1. Br1 P1 Pb1 Sr1 [Pmm2]: evGW0@r2SCAN strong-absorption edge at α = 10 × 10⁴ cm⁻¹ 2.663 eV, optical reflectivity at a wavelength of 589 nm 20.76 %, real part of the complex refractive index at 589 nm 2.674, imaginary part of the refractive index at 589 nm 0.002, real part of the complex refractive index at 193 nm 1.348, imaginary part of the refractive index at 193 nm 1.716
2. Sn2 Y1 Zn1 [P4/nmm], +1.2% uniaxial strain along [100]: r2SCAN cell volume per atom 23.4 Å3/atom